| Formula | System | Functional | Remark | Result |
|---|---|---|---|---|
| the aqueous oxidation of the Ge-Si bond of GeH2(SiH3)-SiH3 (a cluster model of SiGe) by H2O2 | 6 further explicit waters, etchant at 1 mol/L, multistep oxidation | r²SCAN-D4/SMD//B3LYP-D4 | this method missed its lab check; the change with temperature is unreliable; a lower path may exist; ωB97M-V's barriers for Ge and SiGe are far above those from measured etch rates | per-bond log10 TST rate (rate in s⁻¹) for 1 M etchant at T = 80 °C -4.0 |
| the aqueous cleavage of the Si-O bond of Si(OH)-O at a corner of the cube Si8O12, whose other corners bear H (a cluster model of SiO2) by acid hydrolysis with H3O⁺ | 3 further explicit waters, etchant at 1 mol/L, associative path | LC-ωPBE-D3(BJ)/SMD//B3LYP-D4 | this method missed its lab check; the change with temperature is unreliable; probably too high, as the hydronium must stay beside the bond | per-bond log10 TST rate (rate in s⁻¹) for 1 M etchant at T = 80 °C -3.2; per-bond log10 TST rate (rate in s⁻¹) for 1 M etchant at T = 160 °C -1.9 |
| wet HF + H₃O⁺ etching of the Si–O bond in SiF₂–O of the cyclic strained-SiO₂ model SiF₂O(SiH₂O), aqueous | 3 additional explicit water molecules, 1 M preassociated etchant, associative pathway | r²SCAN-D4/SMD//B3LYP-D4 | this method missed its lab check; the change with temperature is unreliable; rough, as its top isn't a saddle | log10 k (Eyring, per bond, k in s⁻¹, 80 °C, 1 M preassociated etchant) 6.8 |
| aqueous Si-N acid hydrolysis of Si(NH₂)₂(OH)-NHSiH₃ (SiN cluster model) with H₃O⁺ | 4 additional explicit water molecules, 1 M etchant, associative mechanism | PBE0-D3(BJ)/SMD//B3LYP-D4 | this method missed its lab check; the change with temperature is unreliable; probably overstates the barrier, as another protonated group would leave first; ωB97M-V's Si-N barriers are far below those from measured etch rates | per-bond log10 TST rate (rate in s⁻¹) for 1 M etchant at T = 80 °C 3.9; per-bond log10 TST rate (rate in s⁻¹) for 1 M etchant at T = 160 °C 5.3 |
| B–O bond cleavage in B(OH)₂-OSi(OH)₃ (a borosilicate glass cluster model) by OH⁻ in aqueous solution | 2 additional explicit water molecules, 1 M etchant, associative mechanism | PBE0-D3(BJ)/SMD//B3LYP-D4 | this method missed its lab check; the change with temperature is unreliable | per-bond log10 TST rate (rate in s⁻¹) for 1 M etchant at T = 80 °C 4.4 |
| HF₂⁻-induced Si-O bond cleavage of the Si(CF₃)(OH)₂-OSiH₃ cluster (low-k film or silane monolayer model) in aqueous solution | 3 additional explicit water molecules, 1 M etchant, associative mechanism | PBE0-D3(BJ)/SMD//B3LYP-D4 | this method missed its lab check; the change with temperature is unreliable | per-bond log10 TST rate (rate in s⁻¹) for 1 M etchant at T = 80 °C 7.9 |
| HF₂⁻-induced Ge–Ge cleavage of Ge(OH)₂F-GeH₃ in water (cluster model for Ge) | 3 additional explicit water molecules, 1 M etchant, associative mechanism | r²SCAN-D4/SMD//B3LYP-D4 | this method missed its lab check; the change with temperature is unreliable; B3LYP-D4 and ωB97M-V disagree, so the saddle may be misplaced; ωB97M-V's barriers for Ge and SiGe are far above those from measured etch rates | per-bond log10 TST rate (rate in s⁻¹) for 1 M etchant at T = 80 °C -6.2 |
| the aqueous cleavage of the Ga-P bond of Ga(OH)2(H2O)-PH2 (a cluster model of GaP) by H3PO4 | 1 further explicit water, etchant at 1 mol/L, a path on which the metal first binds the new group | LC-ωPBE-D3(BJ)/SMD//B3LYP-D4 | this method missed its lab check; the change with temperature is unreliable; the metal has fewer neighbors than in many solids, so may react far more easily than its film; the metal may hold too few waters; ωB97M-V's barriers on metals are below measured ones | per-bond log10 TST rate (rate in s⁻¹) for 1 M etchant at T = 80 °C 6.0; per-bond log10 TST rate (rate in s⁻¹) for 1 M etchant at T = 160 °C 7.4 |
| Si–H bond cleavage in SiH(OH)₂-H by F⁻ in aqueous solution | 3 additional explicit water molecules, 1 M etchant, associative mechanism | r²SCAN-D4/SMD//B3LYP-D4 | this method missed its lab check; the change with temperature is unreliable | per-bond log10 TST rate (rate in s⁻¹) for 1 M etchant at T = 80 °C 2.7 |
| Si–Ge bond oxidation in SiH₂(GeH₃)-GeH₃ (SiGe cluster model) by aqueous H₂O₂ | no further explicit waters, etchant at 1 mol/L, one-step oxidation | PBE0-D3(BJ)/SMD//B3LYP-D4 | this method missed its lab check; the change with temperature is unreliable; another saddle is lower in this method; ωB97M-V's barriers for Ge and SiGe are far above those from measured etch rates | per-bond log10 TST rate (rate in s⁻¹) for 1 M etchant at T = 80 °C -13.2 |
| Si-H cleavage reaction between the F⁻ anion and silicon in aqueous media (cluster model: SiH(SiH₃)(OH)-H) | 3 additional explicit water molecules, 1 M etchant, associative mechanism | ωB97M-V/C-PCM//B3LYP-D4 | this method missed its lab check; the change with temperature is unreliable | per-bond log10 TST rate (rate in s⁻¹) for 1 M etchant at T = 80 °C 0.0 |
| aqueous Si–O hydrolysis (cluster: Si(GeH₃)₃-OH, model for: SiGe, reagent: H2O, assisting species: H₃PO₄) | 3 additional explicit water molecules, 1 M etchant, associative mechanism | r²SCAN-D4/SMD//B3LYP-D4 | this method missed its lab check; the change with temperature is unreliable | per-bond log10 TST rate (rate in s⁻¹) for 1 M etchant at T = 80 °C -0.6; per-bond log10 TST rate (rate in s⁻¹) for 1 M etchant at T = 160 °C 0.0 |
| wet-etch step cleaving the Ge-H bond of GeH₂(SiH₃)-H (SiGe cluster model) with OH⁻ and N(CH₃)₄⁺ in water | 3 more waters included explicitly, 1 mol dm⁻³ etchant with its components already associated, proceeds directly with no adduct | LC-ωPBE-D3(BJ)/SMD//B3LYP-D4 | this method missed its lab check; the change with temperature is unreliable; rough, as its top isn't a saddle; ωB97M-V's barriers for Ge and SiGe are far above those from measured etch rates | log10 k (Eyring, per bond, k in s⁻¹, 80 °C, 1 M preassociated etchant) -6.0 |
| Si–N bond cleavage in the silicon nitride cluster model Si(NH₂)₂(OH)-NH₂ by two HF molecules in aqueous solution | 3 additional explicit water molecules, 1 M preassociated etchant, associative pathway | DLPNO-CCSD(T)/CBS//B3LYP-D4 plus ωB97M-V/SMD solvation | this method missed its lab check; the change with temperature is unreliable; ωB97M-V's Si-N barriers are far below those from measured etch rates | log10 k (Eyring, per bond, k in s⁻¹, 80 °C, 1 M preassociated etchant) 5.2 |
| cleavage of the Si–H bond in Si(SiH₃)₂(OH)-H (Si cluster model) by aqueous OH⁻ | 3 additional explicit water molecules, 1 M etchant, associative mechanism | r²SCAN-D4/SMD//B3LYP-D4 | this method missed its lab check; rough, as its top isn't a saddle | per-bond log10 TST rate (rate in s⁻¹) for 1 M etchant at T = 25 °C 3.8 |
| aqueous cleavage of the Si-Cl bond of Si(SiH3)3-Cl (a cluster model of silicon after a halogen's etch) by HO2⁻ (keeping its O-O bond) | 3 additional explicit water molecules, 1 M etchant, associative mechanism | LC-ωPBE-D3(BJ)/SMD//B3LYP-D4 | this method missed its lab check; the change with temperature is unreliable; rough, as its top isn't a saddle | per-bond log10 TST rate (rate in s⁻¹) for 1 M etchant at T = 80 °C 8.8 |
| aqueous Si(OH)₃-OSiH₃ + H₃PO₄ reaction (Si–O cleavage, SiO₂ cluster model) | no added explicit waters, c(etchant) = 1 mol dm⁻³, via an associative pathway | DLPNO-CCSD(T)/CBS//B3LYP-D4 plus ωB97M-V/SMD solvation | this method missed its lab check; the change with temperature is unreliable | per-bond log10 TST rate (rate in s⁻¹) for 1 M etchant at T = 80 °C -1.3; per-bond log10 TST rate (rate in s⁻¹) for 1 M etchant at T = 160 °C -0.5 |
| cleavage of the Ge–O bond by H₃PO₄ in water for the Ge(OH)F₂-OSiH₃ cluster model of oxidized SiGe | 3 additional explicit water molecules, 1 M etchant, associative mechanism | ωB97M-V/C-PCM//B3LYP-D4 | this method missed its lab check; the change with temperature is unreliable | per-bond log10 TST rate (rate in s⁻¹) for 1 M etchant at T = 80 °C 7.9; per-bond log10 TST rate (rate in s⁻¹) for 1 M etchant at T = 160 °C 6.9 |
| oxidation of the Si–H bond in the silicon cluster model SiH₂(SiH₃)–H by peracetic acid in water | microsolvated by 3 additional waters, 1 mol/L etchant, concerted oxidation | DLPNO-CCSD(T)/CBS//B3LYP-D4 plus ωB97M-V/SMD solvation | this method missed its lab check; the change with temperature is unreliable; another saddle is lower in this method | per-bond log10 TST rate (rate in s⁻¹) for 1 M etchant at T = 80 °C -9.2 |
| the aqueous cleavage of the Ge-Ge bond of GeH2(GeH3)-GeH3 (a cluster model of germanium) by HF2⁻ | 4 further explicit waters, etchant at 1 mol/L, direct path with no adduct | r²SCAN-D4/SMD//B3LYP-D4 | this method missed its lab check; the change with temperature is unreliable; rough, as its top isn't a saddle; ωB97M-V's barriers for Ge and SiGe are far above those from measured etch rates | per-bond log10 TST rate (rate in s⁻¹) for 1 M etchant at T = 80 °C -9.7 |
| aqueous cleavage of the Si-N bond of Si(NH₂)₂(OH)-NH₂ (a cluster model of silicon nitride) by the HO₂⁻ anion with its O-O bond intact | 3 additional explicit water molecules, 1 M etchant, associative mechanism | DLPNO-CCSD(T)/CBS//B3LYP-D4 plus ωB97M-V/SMD solvation | this method missed its lab check; the change with temperature is unreliable; ωB97M-V's Si-N barriers are far below those from measured etch rates | per-bond log10 TST rate (rate in s⁻¹) for 1 M etchant at T = 80 °C 5.4 |
| Si–Si hydrolysis of SiH₂(OH)-SiH₃ (silicon cluster model, aqueous, NH₃-assisted) | 3 additional explicit water molecules, 1 M etchant, associative mechanism | r²SCAN-D4/SMD//B3LYP-D4 | this method missed its lab check; the change with temperature is unreliable | per-bond log10 TST rate (rate in s⁻¹) for 1 M etchant at T = 80 °C 3.9 |
| the aqueous cleavage of the Ti-N bond of TiF3-NHTi(OH)3 (a cluster model of the oxidised surface of a nitride of Ti) by water | 3 further explicit waters, in pure water, hydrolysis | PBE0-D3(BJ)/SMD//B3LYP-D4 | this method missed its lab check; the change with temperature is unreliable; the metal has fewer neighbors than in many solids, so may react far more easily than its film; the metal may hold too few waters; ωB97M-V's barriers on metals are below measured ones; forms with a further bridge, which can be much lower, were left out | log10 of the pseudo-first-order Eyring rate constant per bond in s⁻¹ at 80 °C in pure water 7.9; log10 of the pseudo-first-order Eyring rate constant per bond in s⁻¹ at 160 °C in pure water 9.0 |
| Hf–O bond cleavage in Hf(OH)₃-OHf(OH)₃ (HfO₂ cluster model) by HO₂⁻ in aqueous solution with the anion's O–O bond left intact | microsolvated by 3 extra waters, 1 mol/L etchant, metal binds the entering ligand first | LC-ωPBE-D3(BJ)/SMD//B3LYP-D4 | this method missed its lab check; the change with temperature is unreliable; the metal has fewer neighbors than in many solids, so may react far more easily than its film; the metal may hold too few waters; ωB97M-V's barriers on metals are below measured ones; forms with a further bridge, which can be much lower, were left out | per-bond log10 TST rate (rate in s⁻¹) for 1 M etchant at T = 80 °C 6.2 |